With r²SCAN, we obtain for ordered MnFe₂Ge₀.₅Si₀.₅ (P-4m2) an electrons per atom (filled shells, Ge 4p) of 3.3, a band centre from the Fermi level (filled shells, Ge 4p) of -4.56 eV, an electrons per atom (filled shells, Si 3p) of 3.2 and a band centre from the Fermi level (filled shells, Si 3p) of -4.65 eV.
With r²SCAN, we obtain for Pd₄As (P-42₁c) a volume of 15.5 Å³/atom.
Calculations on KAgSe (P4/nmm) with r2SCAN+rVV10 shifted to the HSE06 gap yield a refractive index at 589 nm (across c) of 2.49 and a refractive index at 589 nm (along c) of 2.69.
Calculations on Ca₂CrH₆ (Fm-3m) with r²SCAN yield a quadrupole coupling size (Cr) of 22.9 MHz, a highest NQR line (Cr) of 11.5 MHz, a field gradient Vzz (H) of 0.60 ×10²¹ V/m², a field gradient's asymmetry (H) of 0.29, a quadrupole coupling size (H) of 0.042 MHz and a highest NQR line (H) of 0.034 MHz.
Calculations on CaSc4O6 (Cmcm) with r²SCAN yield a resistivity times mean free path along worst axis of 156 ×10⁻¹⁶ Ω m².
With r²SCAN, we obtain for RhSnS (P2₁/c) an elastic constant (C44) of 69.8 GPa, an elastic constant (C55) of 63.1 GPa, an elastic constant (C66) of 84.0 GPa, an elastic constant (C15) of 20.1 GPa, an elastic constant (C25) of -15.6 GPa and an elastic constant (C35) of -10.1 GPa.
Calculations on PdPtZnIn (F-43m) with r²SCAN yield a reflectance (450 nm) of 35 %, a reflectance (550 nm) of 53 %, a reflectance (633 nm) of 72 % and a reflectance (650 nm) of 75 %.
Calculations on Sc₃RhN (Cmcm) with r²SCAN yield an absorption of a small sphere in water (400 to 700 nm) of 18 μm²/μm³ and an absorption of a small sphere in water (700 to 1350 nm) of 6.9 μm²/μm³.
With r2SCAN+rVV10 shifted to the HSE06 gap, we obtain for AgClF₂ (P-1) a refractive index at 589 nm (at 20° from c) of 2.80, a refractive index at 589 nm (at 31° from a) of 1.67 and a refractive index at 589 nm (nearly perpendicular to the ac plane) of 3.05.
Calculations on LiNpN₂ (I4₁/amd) with r²SCAN yield a volume of 13.0 Å³/atom.
Calculations on C15H10O6Zn (P2/c) with HSE06 yield a calculated band gap of 3.53 eV.
With r²SCAN, we obtain for PdAl₄Si (R-3m) a mean interband ε2 from 800 to 2500 nm of 29.
Calculations on Sr₂PtAg (P2₁/m) with r²SCAN yield a formation energy of -0.62 eV/atom.
Calculations on LaRh2Cu3 (P6/mmm) with r²SCAN yield an interband ε2 (0.5 eV) of 87, an interband ε2 (0.75 eV) of 37, an interband ε2 (1 eV) of 44, an interband ε2 (1.25 eV) of 44, an interband ε2 (1.5 eV) of 38 and an interband ε2 (2 eV) of 20.
With r2SCAN+rVV10, we obtain for Ba2Ca2Sb2F (I4/mmm) an elastic constant (C11) of 76.8 GPa, an elastic constant (C12) of 28.5 GPa, an elastic constant (C13) of 20.8 GPa, an elastic constant (C33) of 67.1 GPa, an elastic constant (C44) of 21.2 GPa and an elastic constant (C66) of 36.6 GPa.
Calculations on Ir3Bi2S2 (C2/m) with r²SCAN yield a field gradient Vzz (S) of 3.94 ×10²¹ V/m², a field gradient's asymmetry (S) of 0.96, a quadrupole coupling size (S) of 6.60 MHz and a highest NQR line (S) of 3.78 MHz.
With r²SCAN, we obtain for CrFeRh (I4mm) a states at the Fermi level per eV per atom of its element (Cr 3d) of 0.21, a states at the Fermi level per eV per atom of its element (Fe 3d) of 0.11 and a states at the Fermi level per eV per atom of its element (Rh 4d) of 0.14.
Calculations on La2Pt3Zn (Fmmm) with r²SCAN yield a wavelength (dip in reflectance) of 670 nm and a reflectance (dip in reflectance) of 43 %.
Calculations on CaLa2CoO6 (P21/c) with r2SCAN+U yield a mean Bader basin volume (Ca) of 10.3 Å³, a mean Bader basin volume (La) of 18.1 Å³, a mean Bader basin volume (Co) of 6.7 Å³ and a mean Bader basin volume (O) of 12.6 Å³.
Calculations on Ca₂Mg₂Zn₁₅ (R-3m) with r²SCAN yield a formation energy of -0.20 eV/atom.
With r2SCAN+rVV10, we obtain for recoil-free γ-ray resonance absorption by antimony-121 in Rh₂SbTe₂ (P6₃/mmc) an isomer shift against InSb (Sb) of 0.80 mm/s, a quadrupole coupling (Sb) of -7.27 mm/s, a field gradient Vzz (Sb) of 16.6 ×10²¹ V/m² and a field gradient's asymmetry (Sb) of 0.00.
Calculations on BaNbTeO₆ (P-31c) with r²SCAN yield a states at the Fermi level per eV per atom of its element (Ba 5d) of 0.027, a states at the Fermi level per eV per atom of its element (Nb 4d) of 0.53, a states at the Fermi level per eV per atom of its element (Te 5s) of 0.54, a states at the Fermi level per eV per atom of its element (Te 5p) of 0.026 and a states at the Fermi level per eV per atom of its element (O 2p) of 0.15.
With r²SCAN, we obtain for DyCuAs2 (P4/nmm) a mean Bader charge (Dy) of 1.66 e, a mean Bader charge (Cu) of 0.11 e and a mean Bader charge (As) of -0.89 e.
Calculations on La6Ir3Ag (P21/m) with r²SCAN yield an electrons per atom (filled shells, La 5d) of 2.1, a band centre from the Fermi level (filled shells, La 5d) of -2.22 eV, an electrons per atom (filled shells, La 4f) of 0.2, a band centre from the Fermi level (filled shells, La 4f) of -2.32 eV, an electrons per atom (filled shells, Ir 5d) of 8.0 and a band centre from the Fermi level (filled shells, Ir 5d) of -2.76 eV.
With r2SCAN+rVV10, we obtain for BaAu₂SnSe₄ (I222) an electron density of states mass of 0.66 m_e, an effective density of conduction states at 300 K of 1.3e+19 per cm³, a distance to the next conduction band of 1.22 eV, a hole mass of 0.50 m_e, a hole density of states mass of 0.66 m_e and an effective density of valence states at 300 K of 1.3e+19 per cm³.
Calculations on AgIrF₆ (R-3) with r²SCAN yield an electron density of states mass of 12 m_e, an effective density of conduction states at 300 K of 9.8e+20 per cm³, a distance to the next conduction band of its spin of 0.01 eV, a hole mass of 15 m_e, a hole density of states mass of 17 m_e and an effective density of valence states at 300 K of 1.7e+21 per cm³.
With r²SCAN, we obtain for Pd2Ag5Al (Pbam) a mean Bader basin volume (Pd) of 19.1 Å³, a mean Bader basin volume (Ag) of 16.6 Å³ and a mean Bader basin volume (Al) of 8.4 Å³.
Calculations on Sc₄SiTe₃ (I4/mmm) with r²SCAN yield a shear modulus of 41.2 GPa, a Young's modulus of 103 GPa, a Poisson ratio of 0.25, a density of 5.02 g/cm³, a hydrostatic bulk modulus of 67.0 GPa and a universal anisotropy index of 0.77.
Calculations on Pb₂Te₃ (C2/c) with r2SCAN+rVV10 yield a mean electron effective mass of 0.33 m_e.
Calculations on Y₂Ag₄Zn₃ (Fmmm) with r²SCAN yield a wavelength (dip in reflectance) of 550 nm and a reflectance (dip in reflectance) of 51 %.
With HSE06, we obtain for C₁₄H₁₃IN₂O₃ (P-1) a calculated band gap of 3.10 eV.
Calculations on YIr₄Ga₆ (P-6m2) with r²SCAN yield a unscreened plasma energy of free electrons of 4.35 eV, a least unscreened plasma energy over polarisations of 3.21 eV, a lowest plasmon of 17.77 eV, a plasmonic quality −ε1/ε2 at 633 nm of 0.09, a sunlight absorbed by an opaque piece of 38 % and a daylight through a 10 nm film of 24 %.